compound & symmetry & system & method & ideal tensile strength [GPa] & tensile strain at the peak stress [%] \\
\hline
rock-salt LaN & Fm-3m & along: 1 0 0 & r2SCAN+rVV10 & 13.3 & 20 \\